Compound, Space group, Case, Method, Result, observed
Cs2H2Po, No. 15, -, r2SCAN shifted to the HSE06 gap+SOC, refractive index at 589 nm at 25° to the c axis 2.18; refractive index nb at 589 nm 2.23; principal refractive index at 589 nm (46° from a) 2.23, -
La6Si2SbTe3, C2/m, 121Sb Mössbauer spectrum, r2SCAN+rVV10, Sb Mössbauer isomer shift with respect to InSb 1.13 mm/s; quadrupolar coupling constant at the Sb nucleus -0.98 mm/s; antimony electric field gradient (Vzz) 2.23 ×10²¹ V/m²; antimony electric field gradient (EFG) asymmetry parameter 0.23, -
Sr3Ga2N4, No. 52, -, DFT-r2SCAN, "effective mass of holes in the b direction 3.6 m0; mh* along c 4.1 m0; a-axis hole mass mh,a 6.8 m0", -
BaPd3Ag9, C2/m, -, DFT-r2SCAN, mean Ba Bader volume 24.6 Å³; mean Pd Bader volume 18.2 Å³; mean Ag Bader volume 18.6 Å³, -
Ba3BeON2, No. 123, -, DFT-r2SCAN, mean Ba Bader volume 25.8 Å³; mean Be Bader volume 2.8 Å³; mean O Bader volume 17.7 Å³; mean N Bader volume 23.4 Å³, -
fluorite-type manganese difluoride, -, -, DFT-HSE06, calculated VBM–CBM gap 5.30 eV, "MnF2 (rutile, P42/mnm): band gap = 9.0 eV"
Sn2GeS4, No. 11, -, r2SCAN+rVV10, shortest Ge–S distance 2.21 Å; shortest Sn–S distance 2.57 Å, -
HfTi5, No. 189, -, DFT-r2SCAN, average interband ε₂ between 800 and 2500 nm 40, -
NiUO4, No. 74, -, r2SCAN+U, Ni 3d orbital occupancy per atom 8.1; occupied Ni 3d band center relative to the valence band maximum -2.84 eV; U 6d orbital occupancy per atom 1.6; occupied U 6d band center relative to the valence band maximum -3.78 eV; U 5f orbital occupancy per atom 2.4; occupied U 5f band center relative to the valence band maximum -2.10 eV, -
KBa2IrO4, I4/mmm, -, DFT-r2SCAN, ⟨μ_spin(Ir)⟩ including induced moments 1.97 Bohr magnetons, -
Hf2Zn3Al, No. 194, -, DFT-r2SCAN, 400–700 nm absorption cross section per volume of a sphere in water in the small-particle limit 17 μm²/μm³; 700–1350 nm absorption cross section per volume of a sphere in water in the small-particle limit 5.7 μm²/μm³, -
Ag3FeF7, No. 8, -, r2SCAN+U, effective mass of electrons at an angle of 20° to the normal of the (100) plane 1.4 m0; electron m* at 20° relative to the c axis 13 m0; electron effective mass me* along the b direction 16 m0, -
V2Fe2Co, No. 36, -, DFT-r2SCAN, total magnetic moment per atom 0.61 μB/atom, -
PaCl4F, No. 87, -, r2SCAN+rVV10, F 2p orbital occupancy per atom 5.4; occupied F 2p band center relative to the valence band maximum -4.77 eV, -
Ca4MgRh, No. 15, -, DFT-r2SCAN, hyperbolic bandwidth 0.00 eV; average interband ε₂ between 800 and 2500 nm 33, -
Lu2GeBr2, No. 166, -, r2SCAN+rVV10, volume per atom 26.9 Å3/atom, -